crystal; space group; system; functional; remark; result; expt.
antifluorite Mg2Sn; Fm-3m; (111) surface, 7.8 Å film; DFT (PBEsol); -; theoretical bandgap energy 0.44 eV; bulk Mg2Sn (antifluorite, Fm-3m): band gap = 0.35 eV
tetragonal ZrAl3; -; -; rev-vdW-DF2; -; electronic density of states near the Fermi level (within about 0.4 eV) 0.270 states/eV per atom; -
Ge6Si3C; Cm; -; PBE+D3(BJ); doubtful: it includes the strain energy of another functional's geometry; mixing enthalpy with respect to Cm Ge3Si2 and Cm Ge3C2 45.89 meV/atom; -
hcp Ru; P63/mmc; neutral O interstitial, 36-atom cell, from the pure elements; DFT (r2SCAN); doubtful: it includes the strain energy of another functional's geometry; defect formation energy 1.54 eV; -
(010)-oriented BiSb3Se2Te4 surface; #8; 4.2 Å thick; DFT-LDA; doubtful: it includes the strain energy of another functional's geometry; surface energy σ 0.30 J/m2; -
Hg3Bi2S2Cl8; #12; lead at the bismuth position, 25% Pb doping; r²SCAN+D3(BJ); -; "length of lattice vector a 13.02 Å; length of lattice vector b 7.420 Å; c lattice constant 9.294 Å; ⟨d⟩ from the doped site to its 7 NNs 2.833 Å; relative change in mean atomic volume -0.266 %"; -
Ti2Fe3Ga intermetallic; #194; -; SevenNet-0 (machine-learned potential); -; heat of formation -0.44 eV per atom; -
tantalum vanadium silicide (Ta2V3Si); #194; (10-10) face, 12.8 Å thick; PET-MAD-S 1.6 (machine-learned potential); doubtful: the cell isn't fully relaxed; surface energy σ 2.95 J/m2; -
(101)-oriented tetragonal GeO2 surface; -; 9.7 Å thick; DFT (PBE); -; ionization potential 7.08 eV; -
(010)-oriented Nb2CN surface; #12; 7.9 Å thick; DFT (r2SCAN); -; work function φ 3.56 eV; -
MnFe2 intermetallic; #65; (010) face, 8.0 Å thick; DFT (PBE); -; "electronic density of states near the Fermi level (within about 0.2 eV) 1.238 states/eV per atom; spin polarisation near the Fermi level 9.10 %"; -
NiSi2; Fm-3m; (111) surface, 9.3 Å film; RPBE; -; work function φ 4.34 eV; NiSi2 (Fm-3m): work function = 5.03 eV
hexagonal LiI; -; sulfur at the iodine position, 1 out of 18; DFT (PBE); -; "net spin magnetisation per cell 0.999 Bohr magnetons; largest atomic spin magnetic moment 0.408 Bohr magnetons"; -
(100)-oriented Hf2CSi surface; #31; 9.6 Å thick; DFT (PBEsol); -; surface energy σ 2.23 J/m2; -
Mg; Fm-3m; (001) surface, 20.3 Å film; PET-OMAD-S (machine-learned potential); -; surface energy σ 0.74 J/m2; Mg (P63/mmc): mean surface energy = 0.79 J/m²
zinc telluride (ZnTe); #216; (110) face, 17.3 Å thick; DFT (PBE); -; CBM depth below vacuum 3.40 eV; ZnTe (zincblende, F-43m): electron affinity = 3.53 eV